r2SCAN-D4//ωB97X-D3(BJ) run on gas-phase dissociative electron attachment e⁻ + ScCp2(SH) → ScCp2⁻ + SH (remark: not checked against measurements; a ground state's spin is unsure) finished: thermochemical reaction threshold ΔE(0 K) = 3.61 eV
ωB97M-V//ωB97X-D3(BJ) run on the gas-phase dissociation SbCl2(OSiMe3) → SbCl2 + OSiMe3 (remark: not checked against measurements) finished: bond cleavage energy at 0 K = 3.83 eV
r2SCAN on HSE06 geometries run on C (Fd3̄m, No. 227), As on a lattice site complexed with a native C interstitial (As_C–Cᵢ), charge +2, spin 1/2, about Cs symmetry, nucleus: C with 3 C at 1.52 to 1.53 Å and 1 As at 1.81 Å, 4.11 Å from the atom with the most spin (remark: in a test radical the isotropic part was over 25% off the all-electron value) finished: ¹³C Fermi contact term a = 23.9 MHz, anisotropic ¹³C HFC A_aniso (A∥ = A_iso + 2A_aniso) = 4.98 MHz
RPBE//r2SCAN+rVV10 run on Si(001)-2x1:H, reaction Si(SiH3)4(g) + H* → Si(SiH3)3* + SiH4(g) (exchange with a surface group; the two bonds swap partners) at a surface Ge atom next to Si, surface supercell of 2.36 nm² (remark: not checked against measurements) finished: adsorption energy before reaction (negative if bound) = 0.51 eV, reaction energy with both reactants and products at infinite separation = 0.22 eV
PBEsol run on Co (P6₃/mmc, No. 194), (0001) cleavage with B occupying interstitial sites on the fracture plane, 1 B per 4 primitive in-plane unit cells (planar density 4.78 × 10¹⁴ cm⁻²), electrically neutral cell, fracture plane between layers initially 1.98 Å apart (remark: not checked against measurements; a lower form of the guests in the crystal wasn't tried) finished: segregation energy per B atom from the bulk to the relaxed fracture surface (negative for an embrittler) = -0.02 eV, relative change in relaxed W_sep vs. the pure crystal = -0.3 %, ideal work of separation to form two relaxed surfaces = 5.05 J/m2
r2SCAN molecular dynamics run on Si(100)-(2×1), with one F on each dimer atom, one impact of a neutral 25 eV Kr atom, incident along the normal, on a line that passes 1.31 Å from Si 2.5 Å below the top and 0.63 Å from Si 3.9 Å below the top, slab at 0 K, depths below the host's highest atom, negative above it (remark: one trajectory, not a mean) finished: potential energy change ΔV at 1.3 fs along the trajectory = -0.02 eV, potential energy change ΔV at 9.8 fs along the trajectory = 0.07 eV, potential energy change ΔV at 18.4 fs along the trajectory = 0.53 eV, potential energy change ΔV at 27.2 fs along the trajectory = 1.40 eV, potential energy change ΔV at 36.1 fs along the trajectory = 1.42 eV, potential energy change ΔV at 45.1 fs along the trajectory = 1.18 eV
optB88-vdW//rev-vdW-DF2 run on CHCHN* → C₂H₂* + N* on the Al-terminated Ni₂Al₃(101̄1) surface (remark: not checked against measurements) finished: ΔE of reaction with adsorbates at infinite separation = -1.18 eV
r2SCAN on r2SCAN+rVV10 geometries run on amorphous In2O3, one H2 molecule (remark: not checked against measurements; a learned potential made the glass; for the intact gas, which may also react with the glass) finished: energy of solution at the energetically preferred site (w.r.t. the free gas, negative means bound, median of 5 model cells) = 0.48 eV
PBEsol ΔSCF on r2SCAN+rVV10 geometries run on bare, unpassivated (110) GaAs, F atom (bonded to Ga of the surface) of the adsorbed product of the step WF6 → WF5* + F*, coverage = 0.74/nm2 (remark: not checked against measurements; the product may have lower forms; less sure, as electrons probably drifted into a level that the hole pulls down) finished: F 1s binding energy minus that of F bonded to W in gaseous WF₆ = -5.16 eV
PBEsol ΔSCF on r2SCAN+rVV10 geometries run on HfO₂(1̄11) (monoclinic, fluorinated, F coverage 18.3 nm⁻²), C atom (bonded to 3 H and N; C-N 1.46 Å; one of 2 alike) of intact adsorbed Hf(NEtMe)4, coverage = 0.76/nm2 (remark: not checked against measurements; the surface is metastable, as it has a lower form; a bond of the surface opens) finished: core-level C 1s binding-energy shift relative to C bonded to 3 H and N in gaseous Hf(NEtMe)4, a mean over 4 such atoms = 0.33 eV
r2SCAN+rVV10 run on α-cristobalite SiO₂(101) surface with 4.9 single silanol groups per nm², gain peak (mostly the bend of CH bonded to two C and Hf) in the infrared difference spectrum (after less before, reacting groups only, field normal to the surface, 20 cm-1 line width) of the step O-H* + Hf(MeCp)2Me(OMe) → O-Hf(MeCp)2Me* + MeOH, simulation cell of 1.6 nm² (remark: not checked against measurements; the product may have lower forms) finished: gain in integrated IR intensity per cell, taken as that of one line of matching height = 3.2 km/mol
r²SCAN run on amorphous In-Ga mixed oxide with a molar In-to-Ga ratio of 1:2, Ga atom (neighbours O at 1.83, 1.84 and 1.87 Å; H at 1.62 Å; nearest metal Ga at 3.00 Å; 1.44 Å from the defect) at an O vacancy holding one H (charge -1; as H on metal; the missing O was bonded to 1 In and 3 Ga; nearest metals Ga at 1.4 Å, Ga at 2.0 Å, Ga at 2.3 Å, In at 3.1 Å and Ga at 3.3 Å) (remark: not checked against measurements; a learned potential made the glass; metals trap two of the electrons, and in HSE06 such forms are almost never as stable as charge +1; without the cell's charged background, about 0.2 eV higher per unit of positive charge; with the core hole its sign may differ) finished: initial-state ΔBE(Ga 1s) vs. the Ga mean in the defect-free film = 0.31 eV, Ga 1s binding energy shift in the initial-state approximation, relative to the same atom without the defect = 0.54 eV
DD-PBE0 on HSE06 geometries run on α-Al₂O₃ (R3̄c, No. 167), Pd atom occupying an Al lattice site (Pd_Al), charge 0, spin 1/2, about C1 symmetry, nucleus: O with 4 Al at 1.83 to 2.01 Å, 4.24 Å from the atom with the most spin finished: ¹⁷O A_iso = -4.33 MHz, ¹⁷O anisotropic HFCC A_aniso (A∥ = A_iso + 2A_aniso) = -1.13 MHz, ¹⁷O C_Q = 2.19 MHz, ∫(ρ↑ − ρ↓) dV over the atom's Voronoi cell = 0.006 electrons
BEEF-vdW on rescaled rev-vdW-DF2 geometries run on Pd in place of one Rh atom in the top plane of the Rh(100) surface (remark: the same calculation in rev-vdW-DF2 missed its lab check on pure metals) finished: substitution energy of Pd for Rh relative to bulk Pd and bulk Rh = -0.28 eV, impurity segregation energy, E(this site) − E(same site type 3.7 Å deep) = -0.58 eV
harmonic transition-state theory on RPBE//rev-vdW-DF2 run on the reaction SiCl4* → SiCl3* + Cl* on Si-terminated C54-TiSi2(111) precovered with 3.7 N(CH3)2 per nm², 1.36 nm² cell (remark: the barrier may be too high, as the path starts above the reactants' lowest state; may be too fast, as any rise to the separated fragments isn't counted; the reactant is unbound in this method, so this means little) finished: log10 k_fwd (s⁻¹) at 200 °C = -9.4, log10 k_fwd (s⁻¹) at 300 °C = -5.5, log10 k_fwd (s⁻¹) at 400 °C = -2.7
HSE06 run on O vacancy near the SiO₂/Al₀.₂₅Ga₀.₇₅N interface, polar faces of Al₀.₂₅Ga₀.₇₅N, 3.0 Å into the amorphous SiO2 from interface 1, the metal face, (0001), of Al0.25Ga0.75N against SiO2, total charge 0, reaction: Si-Si + H2 → Si-H + H-Si (remark: one path at one site in one model; an end point may not be fully relaxed; not checked against measurements) finished: E_a,fwd = 0.61 eV, reverse reaction barrier = 1.93 eV, total-energy change from initial to final state = -1.32 eV
HSE06 on r2SCAN geometries run on amorphous In-Zn mixed oxide with a molar In-to-Zn ratio of 1:3, O atom (bonded to 2 In and 2 Zn; 3.34 Å from the defect) at interstitial H (charge +1; as a hydroxyl; nearest metals Zn at 2.4 Å, In at 2.5 Å, Zn at 2.5 Å, In at 2.6 Å and Zn at 3.0 Å) (remark: such values missed their lab check; a learned potential made the glass) finished: NQCC C_Q for ¹⁷O = 1.22 MHz
TASK on r2SCAN geometries run on GaSb (F-43m) at a substitutional Se doping level of 5.5×10²⁰ cm⁻³ (Sb-site dopant fraction x = 3.12%), neutral dopant repeated periodically, cell clamped at the dopant-free r2SCAN+rVV10 lattice, SO coupling ignored (remark: not checked against measurements) finished: conduction band energy at the L point with respect to the CBM in the pristine host = 0.225 eV, change with doping in the height of the L valley above the conduction band edge = 0.061 eV, undoped-host conduction valley offset from the CBM at 0.81 along Γ→X = 0.684 eV, shift in CB valley position relative to E_C after doping, at 0.81 of the distance from the zone center to X = 0.109 eV
PBEsol run on tetragonal (P42/nmc) HfO2 with Li on 6.25% of the cation sites and compensating vacancies on 4.69% of the O sites, stress-free, one quasi-random Hf30Li2O61 cell (remark: the same calculation in r2SCAN+rVV10 missed its lab check; the tetragonal cell is distorted, and is tetragonal only on average) finished: energy relative to the polar orthorhombic Pca2_1 phase = -32.2 meV per formula unit
r²SCAN run on In-Ga-Zn oxide (amorphous, 5:1:3 metal atomic ratio), In atom (bonded to 5 O and 1 H; to 6 O without the defect; 2.24 Å from the defect) at an O vacancy holding one H (charge +1; as H on metal; the missing O was bonded to 3 In and 1 Zn; nearest metals Zn at 1.9 Å, In at 2.1 Å, In at 2.2 Å, In at 2.8 Å and Zn at 3.0 Å) (remark: such values missed their lab check, which had only other elements; a learned potential made the glass) finished: ¹¹⁵In quadrupolar coupling constant C_Q = 160 MHz, electric-field-gradient (EFG) asymmetry η = 0.75
PBEsol on r2SCAN geometries run on added Ti atom in a-Si₃N₄, +1 charge state, average over supercells (remark: not checked against measurements; a learned potential made the glass; the guest binds to a flaw of the glass in some cells; a lower path may be missing) finished: E_m for migration 10 Å away from the lowest-energy site = 3.82 eV
optB86b-vdW on r2SCAN geometries run on TaN (P6̄m2, No. 187), Rh atom occupying a Ta lattice site (Rh_Ta), element-rich limits at μ_i = μ_i(pure element) or where a vacancy formation energy reaches zero, other compounds neglected (remark: not checked against measurements) finished: dissolution energy of Rh from bulk Rh (Ta-rich) = 3.62 eV, dissolution energy of Rh from bulk Rh (N-rich) = 0.95 eV
r²SCAN run on amorphous Ga-Zn mixed oxide with a molar Ga-to-Zn ratio of 1:1, Ga atom (bonded to 4 O at 1.83 to 1.90 Å), non-defective cell, melt-quench realization 3 (remark: such values missed their lab check; a learned potential made the glass) finished: ⁷¹Ga C_Q = 21.0 MHz, electric-field-gradient (EFG) asymmetry η = 0.38
r2SCAN with a full core hole run on amorphous In-Ga-Zn oxide (In:Ga:Zn = 1:3:6), O atom (of those within 4 Å) whose 1s level changes most at an O vacancy (charge +2) (remark: such values missed their lab check; a learned potential made the glass; some sites aren't minima in HSE06; most sites include a lasting rearrangement of the glass) finished: average defect-induced shift in the oxygen K-edge absorption onset over 37 sites, each referenced to the same atom without the defect = -0.13 eV, chemical shift of the O K absorption edge onset relative to the same atom with no defect (bottom of the range over 37 sites) = -1.17 eV, ΔE_onset (O K-edge XAS, same atom with defect minus without, max over 37 sites) = 0.44 eV, standard deviation (1σ) of the O K-edge absorption onset shift over 37 sites = 0.42 eV, ΔE_onset at the O K absorption edge (same atom, with defect minus without), mean over the 4 sites with 2 Ga + 1 Zn coordination = -0.17 eV, ΔE_onset at the O K absorption edge (same atom, with defect minus without), mean over the 3 sites with 2 Ga + 2 Zn coordination = 0.24 eV
LAK on r2SCAN geometries run on amorphous InGaZnO4, In atom (bonded to 5 O; to 6 O without the defect; 2.17 Å from the defect) at an O vacancy with one H 3.5 Å away (charge -1; as H on metal; the missing O was bonded to 3 In and 1 Ga; the metals nearest to the vacant site are In at 1.6 Å, In at 1.8 Å, In at 2.2 Å, Zn at 3.5 Å and Ga at 3.6 Å) (remark: such values missed their lab check, which had only other elements; a learned potential made the glass; metals trap two of the electrons, and in HSE06 such forms are almost never as stable as charge +1) finished: ¹¹⁵In quadrupolar coupling constant C_Q = -154 MHz
r²SCAN run on added Ga atom in a-La₂O₃, ensemble mean over amorphous models, lowest-energy site in each (remark: not checked against measurements; a learned potential made the glass; charge or spin leaves the guest in some cells; a charge between them is left out, as it didn't stay on the guest) finished: (+3/+1) charge transition level above the VBM = 2.62 eV
r2SCAN+rVV10//rev-vdW-DF2 run on splitting of surface-bound AlH(CH₃)₂ into adsorbed Al(CH₃)₂ and one hydrogen adatom on the aluminum-terminated (100) face of RuAl precovered with 22.3 ruthenium atoms per square nanometer, A = 1.07 nm² (remark: the same calculation in rev-vdW-DF2 missed its lab check on clean surfaces' barriers; the layer has a lower arrangement that the search missed; the program warned about an electronic state; the layer is metastable) finished: E_TS − E(gas-phase reactant) = -4.52 eV, transition-state energy relative to that on the clean surface, both referenced to the gas phase = -3.56 eV
r2SCAN+rVV10 run on glassy Y₂Si₂O₇, reaction Si-O + NH3 → Si-NH2 + H-O of one molecule with one Si-O bond, attack on Si bonded to 4 O, cleaving one typical 1.67 Å bond to O that bridges 2 Si at 123° (remark: a learned potential made the glass; other bonds change too) finished: zero-point energy correction to the pre-reaction complex energy (relative to the free gas and the empty glass) = 0.17 eV, ZPE(products) − ZPE(free reactant molecule) − ZPE(empty glass) = 0.17 eV
r2SCAN+rVV10 run on β-Si3N4(10-10) with 4.5 NH2 and 4.5 NH per nm², etch step (*N)SiF3 + H2O(g) → *NH + SiF3(OH)(g) (H2O breaking the last Si-N back bond; once the site has reacted with 2 HF; the site also has a dative bond to *NH2), 1.32 nm² cell (remark: not checked against measurements) finished: reactant adsorption energy (negative if bound) = -0.65 eV, E_rxn (non-interacting products minus non-interacting reactants) = -0.05 eV
r2SCAN-D4//ωB97X-D3(BJ) run on the gas-phase dissociative electron attachment e⁻ + SbCl3(OMe2) → SbCl2(OMe2) + Cl⁻ (remark: not checked against measurements) finished: thermochemical reaction threshold ΔE(0 K) = -0.13 eV
r2SCAN ΔSCF run on CdTe, Na atom occupying a Cd lattice site complexed with the H interstitial (Na_Cd–Hᵢ), charge 0, atom: Cd with 4 Te at 2.79 to 2.91 Å and 1 Na at 3.28 Å, 3.3 Å from the defect (remark: such values missed their lab check, which had only other elements) finished: Cd 3d core-level shift relative to the perfect crystal = 0.00 eV, Cd 3d initial-state CLS vs. defect-free bulk = 0.01 eV, screening contribution to the Cd 3d binding-energy shift with respect to the pristine crystal = -0.01 eV
optB86b-vdW on r2SCAN geometries run on HfB₂ (P6/mmm, No. 191), Mn atom occupying a Hf lattice site (Mn_Hf), element-rich limits at μ_i = μ_i(pure element) or where a vacancy formation energy reaches zero, other compounds neglected (remark: not checked against measurements; may not be converged with the cell's size) finished: dissolution energy of Mn from bulk Mn (Hf-rich) = 3.33 eV, dissolution energy of Mn from bulk Mn (B-rich) = 0.20 eV